Simulation summary

r²SCAN on HSE06 geometries predicts that Hf-site Ta paired with Hf-site Al (Ta_Hf–Al_Hf) in polar orthorhombic hafnium oxide (Pca2_1) (charge +1, spin 1/2, about C1 symmetry, nucleus: Hf with 7 O at 2.04 to 2.26 Å, 3.68 Å from the atom with the most spin) (remark: the electron may be partly the host's own) has an atomic spin population (Voronoi partitioning) of -0.001 electrons. PBEsol on HSE06 geometries gives a Si antisite on the C site paired with Si-site Mg (Si_C–Mg_Si) in 4H-silicon carbide (4H polytype, charge +1, spin 1/2, on the hexagonal site of Si and the quasi-cubic site of C, about Cs symmetry, nucleus: Si with 3 C at 1.87 to 1.90 Å and 1 Si at 2.30 Å, 2.3 Å from the atom with the most spin) (remark: this charge is never the stable one) an atomic spin population (Voronoi partitioning) of 0.010 electrons. HSE06 gives N on O's site next to Sc on Hf's site in HfZrO4 (Pc) (polar orthorhombic phase, Hf and Zr in alternate (001) planes, charge +1, spin 1/2, on the O site with 2 Hf and 1 Zr at a mean 2.11 Å, about C1 symmetry, nucleus: Sc with 6 O at 2.00 to 2.27 Å and 1 N at 2.08 Å, part of the defect, 2.08 Å from the atom with the most spin) an atomic spin population (Voronoi partitioning) of 0.001 electrons, a l = 0 projected spin population in the atom's PAW sphere of -0.001 electrons and a d-orbital spin population in the atom's PAW sphere of -0.001 electrons.